Relaxed structures from a DFT study of Cd on Ga's site at the As core of the 90° Shockley partial in GaAs (F-43m)

They can include metastable forms and reference structures, such as a clean host or a free molecule. Learned potentials proposed many of the starting structures, and made any amorphous part.

The defect in the dipole's cell (As288CdGa287, net moment 1 μB), relaxed in r2SCAN:
576
Lattice="19.6274 -19.6999 0.0151 21.968 19.6999 -0.0305 0 0 16.0337" pbc="T T T"
Ga 22.725 -15.992 0.009
As 15.676 -13.535 0.018
As 22.624 -13.536 0.006
Ga 17.99 -12.713 0.012
As 17.969 -10.249 0.008
Ga 20.286 -9.434 0.005
As 20.322 -6.974 0.005
As 27.202 -6.989 0
Ga 22.638 -6.153 0.002
Ga 29.507 -6.198 0.019
Ga 8.598 -6.117 0.015
Ga 15.703 -6.137 0
As 8.505 -3.657 0.016
As 22.757 -3.693 0
As 29.566 -3.743 0.014
Ga 3.813 -2.869 0.011
Ga 18.187 -2.867 0.001
As 18.524 -0.423 0
Ga 1.111 0.42 0.013
As 21.136 2.872 -0.005
As 14.355 3.002 -0.007
Ga 23.467 3.708 -0.008
Ga 16.641 3.753 -0.002
As 30.612 6.099 0.034
As 16.711 6.187 0.006
As 23.583 6.162 -0.003
Ga 19.006 6.992 -0.002
Ga 25.917 6.972 0.002
Ga 32.95 6.996 0.014
As 12.134 9.412 -0.011
As 19.025 9.438 0.003
As 25.952 9.435 -0.002
Ga 14.431 10.208 0.028
Ga 21.324 10.263 -0.007
Ga 28.28 10.256 0.01
As 21.284 12.717 -0.011
As 28.25 12.724 -0.007
Ga 16.689 13.47 -0.008
Ga 23.587 13.541 -0.013
As 23.477 15.997 -0.024
Ga 18.856 16.791 -0.025
As 3.459 -0.416 0.068
Ga 7.901 0.414 0.063
Ga 30.546 3.603 0.095
As 14.405 12.645 0.071
Ga 31.878 -3.003 0.22
Ga 13.892 0.619 0.257
As 32.437 -0.619 0.736
Ga 11.633 0.615 1.316
As 34.743 -0.587 1.737
Ga 12.178 -6.053 1.945
As 12.238 -3.567 1.857
As 28.744 -0.506 1.947
Ga 24.318 0.426 1.932
As 10.969 2.935 1.899
Ga 8.703 7.015 1.947
As 16.981 -16.815 2.007
Ga 19.28 -15.989 2.012
As 19.167 -13.535 2.011
As 26.046 -13.502 1.989
Ga 14.45 -12.714 2.015
Ga 21.469 -12.715 2.008
As 21.436 -10.261 2.006
As 28.307 -10.256 1.99
As 14.481 -10.235 2.008
Ga 30.617 -9.504 2.002
Ga 9.82 -9.385 2.029
Ga 16.806 -9.418 2.013
Ga 23.736 -9.436 2.006
As 30.608 -7.078 2.009
As 16.846 -6.952 2.018
As 23.763 -6.985 2.005
As 9.827 -6.891 2.016
Ga 26.066 -6.182 2.001
Ga 19.179 -6.146 2.011
As 5.026 -3.672 2.024
As 19.304 -3.687 2.017
As 26.15 -3.729 1.998
Ga 28.451 -2.952 2.011
Ga 35.107 -3.005 2.006
Ga 21.64 -2.857 2.002
Ga 14.677 -2.814 1.98
As 21.963 -0.409 1.983
Ga 17.491 0.421 2.027
Ga 39.274 0.437 1.964
As 4.242 2.875 1.998
As 17.713 2.874 2.004
As 24.624 2.872 1.987
Cd 34.091 3.536 1.978
Ga 20.018 3.702 2.003
Ga 26.998 3.666 1.999
Ga 6.493 3.76 1.96
Ga 13.213 3.824 1.973
As 27.091 6.137 2.001
As 13.271 6.24 2.003
As 20.129 6.155 2.003
As 34.099 6.173 1.992
Ga 29.446 6.936 2.041
Ga 15.577 6.986 2.011
Ga 22.439 6.986 2.002
As 15.582 9.42 2.026
As 22.475 9.444 2.001
As 29.467 9.428 2.014
Ga 17.873 10.242 2.008
Ga 24.792 10.268 2.001
As 17.834 12.688 2.006
As 24.764 12.73 1.994
Ga 20.12 13.521 1.995
Ga 27.082 13.564 2
As 20.009 15.971 1.982
Ga 22.286 16.816 1.978
As 21.967 19.273 1.979
Ga 32.893 -6.293 2.117
Ga 7.345 -2.798 2.061
As 15.194 -0.4 2.062
Ga 4.643 0.429 2.06
As 31.564 2.712 2.143
As 32.86 -3.864 2.243
As 7.029 -0.344 2.2
Ga 30.968 0.374 2.439
As 11.756 -0.362 3.651
Ga 11.18 -2.757 3.915
As 38.099 -0.441 3.916
Ga 27.629 0.402 3.909
Ga 35.731 0.429 3.919
Ga 9.86 3.809 3.929
As 9.847 6.237 3.944
As 20.445 -16.822 4.014
Ga 22.73 -15.99 4.016
As 15.673 -13.545 4.005
As 22.618 -13.541 4.012
Ga 17.989 -12.72 4.011
Ga 24.906 -12.719 4.007
As 17.971 -10.258 4.011
As 24.864 -10.275 4.008
As 10.975 -10.232 4.04
Ga 27.158 -9.478 3.999
Ga 13.305 -9.382 4.004
Ga 20.287 -9.441 4.011
As 20.325 -6.983 4.01
As 27.156 -7.046 4.006
As 13.325 -6.891 3.985
Ga 29.466 -6.335 4.012
Ga 22.637 -6.155 4.008
Ga 15.681 -6.107 4.02
Ga 8.673 -6.006 4.027
As 29.456 -3.923 4.001
As 36.238 -3.764 4.027
As 22.753 -3.7 4.004
As 15.776 -3.64 4.031
As 8.696 -3.496 4.029
Ga 3.787 -2.881 4.017
Ga 25.067 -2.878 4
Ga 18.157 -2.849 4.017
As 3.45 -0.425 4.015
As 25.33 -0.426 3.976
Ga 1.128 0.425 3.992
Ga 20.864 0.423 4.02
As 28.105 2.827 4.043
As 14.288 2.878 3.96
As 21.147 2.873 4.004
As 7.577 2.997 3.987
Ga 16.584 3.691 4.003
Ga 23.48 3.703 3.997
Ga 37.765 3.688 4
As 16.683 6.143 4.013
As 23.596 6.164 4.001
Ga 12.138 7.021 4.004
Ga 18.984 6.964 4.006
Ga 25.93 6.983 4.002
Ga 32.954 6.979 3.991
As 12.13 9.446 4.01
As 19.014 9.415 4.007
As 25.973 9.455 4.001
Ga 14.44 10.198 4.038
Ga 21.313 10.25 4.005
Ga 28.306 10.295 4.009
As 21.275 12.704 4
As 28.308 12.782 3.998
Ga 16.69 13.488 4.016
Ga 23.576 13.53 3.995
As 23.459 15.985 3.985
Ga 18.858 16.813 3.981
As 18.511 -0.405 4.071
Ga 14.056 0.41 4.052
As 35.483 2.833 4.062
Ga 30.522 3.598 4.128
As 30.607 6.093 4.07
As 14.424 12.624 4.079
Ga 31.665 -3.041 4.245
Ga 8.061 0.61 4.274
As 31.14 -0.643 4.765
Ga 10.315 0.608 5.339
As 28.841 -0.629 5.763
As 34.771 -0.501 5.929
Ga 39.261 0.424 5.928
As 10.944 2.928 5.909
As 16.998 -16.821 6.025
Ga 19.294 -15.993 6.028
As 19.163 -13.538 6.018
As 26.044 -13.501 6.024
Ga 14.506 -12.71 6.009
Ga 21.467 -12.72 6.019
As 21.431 -10.265 6.018
As 28.308 -10.259 6.003
As 14.483 -10.237 6.004
Ga 30.61 -9.484 6.031
Ga 9.816 -9.38 6.036
Ga 16.813 -9.427 6.013
Ga 23.731 -9.443 6.011
As 30.602 -7.057 6.04
As 16.852 -6.964 6.01
As 23.753 -6.994 6.013
As 9.825 -6.891 6.034
Ga 19.184 -6.153 6.013
Ga 26.058 -6.205 6.012
Ga 12.174 -6.053 6.009
As 26.122 -3.76 6.012
As 5.003 -3.701 6.013
As 19.31 -3.696 6.01
As 12.227 -3.563 6.005
Ga 28.422 -3.032 5.987
Ga 35.077 -2.954 6.02
Ga 21.646 -2.865 6.011
Ga 7.31 -2.82 6.014
As 21.972 -0.418 6.019
Ga 4.477 0.426 6.046
Ga 24.293 0.436 6.001
As 4.238 2.883 6.008
As 17.693 2.868 6.012
As 24.598 2.881 6.016
Ga 13.234 3.723 5.971
Ga 20.012 3.69 6.006
Ga 26.95 3.697 6.014
Ga 34.274 3.671 6.035
Ga 6.5 3.761 6.017
As 20.124 6.148 6.01
As 34.155 6.144 5.998
As 13.258 6.168 5.992
As 27.078 6.158 6.016
Ga 8.708 7.005 5.965
Ga 15.557 6.964 6.018
Ga 22.438 6.975 6.005
Ga 29.43 6.965 6.041
As 15.576 9.403 6.039
As 22.472 9.434 6.007
As 29.459 9.447 6.023
Ga 17.871 10.223 6.011
Ga 24.789 10.254 6.004
As 17.841 12.668 6.008
As 24.755 12.715 5.998
Ga 20.12 13.527 6.002
Ga 27.071 13.542 5.996
As 20.011 15.982 5.99
Ga 22.291 16.824 5.989
As 21.985 19.283 5.965
Ga 32.898 -6.293 6.093
Ga 14.638 -2.785 6.057
As 6.766 -0.405 6.096
Ga 17.326 0.425 6.07
As 31.919 2.829 6.137
As 32.863 -3.864 6.173
As 14.93 -0.334 6.196
Ga 32.547 0.446 6.447
As 10.193 -0.391 7.655
Ga 10.821 -2.783 7.916
As 25.5 -0.422 7.939
Ga 27.898 0.418 7.898
Ga 35.925 0.387 7.876
Ga 9.875 3.778 7.928
As 20.452 -16.824 8.03
Ga 22.735 -15.99 8.029
As 15.68 -13.535 8.022
As 22.626 -13.535 8.022
Ga 17.999 -12.714 8.025
Ga 24.906 -12.676 8.016
As 10.981 -10.255 8.036
As 17.968 -10.251 8.023
As 24.879 -10.234 8.017
Ga 13.314 -9.421 8.012
Ga 20.286 -9.435 8.022
Ga 27.183 -9.436 8.007
As 20.322 -6.975 8.022
As 27.202 -6.989 8.017
As 13.353 -6.944 7.991
Ga 22.639 -6.152 8.019
Ga 29.506 -6.2 8.036
Ga 8.597 -6.115 8.037
Ga 15.701 -6.143 8.017
As 36.23 -3.801 8.005
As 8.505 -3.656 8.035
As 15.826 -3.685 8.014
As 22.76 -3.692 8.018
As 29.562 -3.744 8.03
Ga 3.814 -2.869 8.029
Ga 18.185 -2.87 8.019
Ga 25.081 -2.863 8.011
As 18.523 -0.425 8.019
As 38.228 -0.438 7.961
Ga 1.115 0.419 8.033
Ga 20.846 0.424 8.004
As 35.451 2.822 8.032
As 7.632 2.887 7.997
As 21.132 2.872 8.017
As 28.185 2.857 7.981
As 14.353 3.002 8.009
Ga 23.462 3.708 8.017
Ga 37.764 3.704 8
Ga 16.639 3.754 8.015
As 30.607 6.101 8.044
As 9.841 6.209 7.964
As 16.71 6.187 8.022
As 23.583 6.163 8.016
Ga 32.949 6.949 8.005
Ga 12.14 6.983 7.995
Ga 19.005 6.992 8.014
Ga 25.916 6.975 8.019
As 12.134 9.411 8.005
As 19.025 9.438 8.018
As 25.949 9.437 8.016
Ga 14.431 10.206 8.044
Ga 21.323 10.264 8.01
Ga 28.277 10.256 8.026
As 21.284 12.718 8.007
As 28.25 12.724 8.011
Ga 16.691 13.461 8.008
Ga 23.587 13.542 8.003
As 23.477 15.998 7.994
Ga 18.85 16.799 7.994
As 3.462 -0.416 8.086
Ga 7.902 0.415 8.079
Ga 30.6 3.612 8.091
As 14.405 12.643 8.087
Ga 31.874 -3.015 8.232
Ga 13.891 0.62 8.274
As 32.43 -0.626 8.737
Ga 11.633 0.616 9.333
As 34.724 -0.622 9.754
As 12.236 -3.571 9.874
Ga 24.323 0.427 9.949
As 10.968 2.935 9.915
As 16.994 -16.817 10.024
Ga 19.295 -15.984 10.029
As 19.172 -13.533 10.027
As 26.047 -13.502 10.006
Ga 14.473 -12.753 10.031
Ga 21.475 -12.713 10.025
As 14.465 -10.266 10.025
As 21.439 -10.258 10.023
As 28.308 -10.256 10.007
Ga 30.617 -9.506 10.019
Ga 9.821 -9.398 10.046
Ga 16.799 -9.438 10.03
Ga 23.74 -9.432 10.023
As 30.606 -7.081 10.026
As 16.839 -6.967 10.035
As 23.768 -6.98 10.022
As 9.828 -6.901 10.033
Ga 19.175 -6.154 10.028
Ga 26.073 -6.173 10.018
Ga 12.176 -6.058 9.962
As 5.027 -3.673 10.041
As 19.302 -3.693 10.034
As 26.165 -3.717 10.015
Ga 35.104 -3.039 10.023
Ga 21.64 -2.859 10.019
Ga 28.47 -2.931 10.03
Ga 14.676 -2.817 9.997
As 28.79 -0.475 9.966
As 21.966 -0.411 10.001
Ga 17.488 0.421 10.044
Ga 39.274 0.43 9.983
As 4.252 2.875 10.014
As 17.708 2.874 10.021
As 24.635 2.873 10.004
Ga 34.166 3.569 10.02
Ga 20.012 3.703 10.02
Ga 27.015 3.666 10.015
Ga 6.5 3.761 9.977
Ga 13.212 3.824 9.99
As 27.092 6.137 10.017
As 34.102 6.072 10.01
As 13.27 6.24 10.02
As 20.127 6.156 10.02
Ga 8.704 7.014 9.964
Ga 15.576 6.986 10.028
Ga 22.437 6.988 10.019
As 15.582 9.42 10.043
As 22.474 9.445 10.017
As 29.466 9.426 10.03
Ga 17.874 10.239 10.025
Ga 24.789 10.269 10.018
As 17.835 12.684 10.023
As 24.763 12.731 10.011
Ga 20.119 13.524 10.012
Ga 27.081 13.564 10.017
As 20.007 15.977 9.998
Ga 22.287 16.815 9.995
As 21.967 19.272 9.996
Ga 32.892 -6.301 10.133
Ga 7.344 -2.796 10.078
As 15.191 -0.402 10.079
Ga 4.647 0.429 10.077
Ga 29.445 6.935 10.058
As 7.032 -0.342 10.217
As 31.711 2.771 10.156
As 32.852 -3.872 10.259
Ga 31.038 0.396 10.473
As 11.754 -0.363 11.667
Ga 11.178 -2.757 11.931
As 38.08 -0.431 11.929
Ga 27.644 0.407 11.921
Ga 35.688 0.412 11.892
Ga 9.861 3.809 11.947
As 20.461 -16.823 12.024
Ga 22.742 -15.988 12.03
As 15.677 -13.547 12.033
As 22.62 -13.54 12.03
Ga 17.998 -12.722 12.031
Ga 24.909 -12.717 12.024
As 10.982 -10.265 12.044
As 17.97 -10.261 12.03
As 24.866 -10.272 12.025
Ga 27.16 -9.476 12.015
Ga 13.305 -9.394 12.024
Ga 20.287 -9.442 12.028
As 20.326 -6.983 12.027
As 27.158 -7.043 12.023
As 13.323 -6.901 12
Ga 29.468 -6.332 12.029
Ga 22.639 -6.154 12.024
Ga 15.679 -6.113 12.037
Ga 8.672 -6.004 12.039
As 29.459 -3.918 12.019
As 36.24 -3.775 12.044
As 22.758 -3.698 12.02
As 15.774 -3.644 12.046
As 8.695 -3.495 12.044
Ga 3.789 -2.882 12.033
Ga 18.156 -2.851 12.033
Ga 25.073 -2.875 12.016
As 3.454 -0.425 12.031
As 25.343 -0.422 11.989
Ga 1.133 0.423 12.007
Ga 20.862 0.423 12.034
As 28.151 2.828 12.043
As 14.286 2.878 11.977
As 21.145 2.873 12.017
As 35.423 2.853 11.991
As 7.579 2.998 12.006
Ga 16.581 3.691 12.02
Ga 23.478 3.703 12.007
Ga 37.764 3.692 11.992
As 16.682 6.143 12.03
As 9.847 6.237 11.962
As 23.596 6.164 12.016
Ga 32.951 6.935 12.035
Ga 12.138 7.021 12.022
Ga 18.983 6.964 12.023
Ga 25.93 6.985 12.018
As 12.13 9.445 12.027
As 19.013 9.415 12.025
As 25.971 9.456 12.016
Ga 21.312 10.25 12.021
Ga 28.304 10.294 12.026
As 21.275 12.704 12.015
As 28.308 12.781 12.014
Ga 16.692 13.478 12.034
Ga 23.576 13.53 12.012
As 23.46 15.985 12.001
Ga 18.852 16.819 11.995
As 18.51 -0.407 12.086
Ga 14.055 0.411 12.069
As 30.602 6.093 12.093
Ga 14.44 10.196 12.056
As 14.423 12.623 12.097
Ga 30.587 3.604 12.165
Ga 31.668 -3.039 12.265
Ga 8.061 0.611 12.291
As 31.153 -0.636 12.796
Ga 10.316 0.608 13.358
As 28.846 -0.624 13.781
As 34.767 -0.507 13.925
Ga 39.26 0.421 13.941
As 10.944 2.928 13.928
As 17.002 -16.822 14.015
Ga 19.297 -15.993 14.022
As 19.164 -13.538 14.039
As 26.045 -13.501 14.041
Ga 14.507 -12.709 14.042
Ga 21.467 -12.719 14.036
As 21.432 -10.264 14.034
As 28.308 -10.259 14.02
As 14.484 -10.236 14.025
Ga 30.61 -9.484 14.048
Ga 9.815 -9.38 14.038
Ga 16.813 -9.426 14.033
Ga 23.732 -9.442 14.027
As 16.852 -6.964 14.027
As 23.755 -6.993 14.03
As 9.825 -6.891 14.038
Ga 19.184 -6.153 14.029
Ga 26.059 -6.203 14.029
Ga 12.174 -6.053 14.022
As 26.126 -3.757 14.029
As 5.003 -3.701 14.03
As 19.31 -3.696 14.025
As 12.227 -3.563 14.019
Ga 28.426 -3.027 14.006
Ga 35.076 -2.958 14.028
Ga 21.646 -2.865 14.025
Ga 7.311 -2.82 14.029
As 21.972 -0.418 14.031
Ga 24.293 0.437 14.01
As 4.238 2.883 14.026
As 17.693 2.868 14.028
As 24.602 2.881 14.019
Ga 13.234 3.723 13.99
Ga 20.012 3.69 14.02
Ga 26.956 3.695 14.009
Ga 34.279 3.673 14.047
Ga 6.501 3.761 14.035
As 20.124 6.148 14.026
As 34.156 6.146 14.04
As 13.258 6.168 14.01
As 27.079 6.157 14.029
Ga 8.708 7.005 13.982
Ga 15.557 6.964 14.036
Ga 22.438 6.975 14.021
As 22.472 9.434 14.023
As 29.459 9.446 14.037
Ga 17.871 10.223 14.03
Ga 24.789 10.254 14.022
As 17.841 12.667 14.028
As 24.755 12.715 14.015
Ga 20.12 13.526 14.016
Ga 27.071 13.542 14.012
As 20.011 15.981 14.001
Ga 22.292 16.823 14.003
As 21.986 19.282 13.975
As 30.602 -7.057 14.056
Ga 32.897 -6.293 14.112
Ga 14.638 -2.785 14.072
As 6.767 -0.405 14.112
Ga 4.478 0.426 14.062
Ga 17.325 0.425 14.085
Ga 29.431 6.964 14.074
As 15.576 9.403 14.057
As 32.862 -3.864 14.194
As 14.929 -0.334 14.212
As 31.923 2.833 14.187
Ga 32.554 0.449 14.489
As 10.193 -0.391 15.674
Ga 10.821 -2.783 15.932
Ga 27.88 0.415 15.914
Ga 35.953 0.382 15.85
Ga 9.873 3.778 15.946
As 20.439 -16.823 16.04
Ga 24.904 -12.677 16.033
As 10.973 -10.221 16.039
As 24.879 -10.235 16.033
Ga 13.314 -9.41 16.032
Ga 27.182 -9.436 16.024
As 13.355 -6.934 16.006
As 36.228 -3.792 16.023
As 15.827 -3.68 16.029
Ga 25.075 -2.865 16.026
As 38.242 -0.454 15.974
As 25.488 -0.424 15.952
Ga 20.847 0.425 16.017
As 35.524 2.782 15.951
As 7.63 2.887 16.017
As 28.147 2.854 15.985
Ga 37.773 3.699 15.987
As 9.841 6.209 15.981
Ga 12.139 6.983 16.012
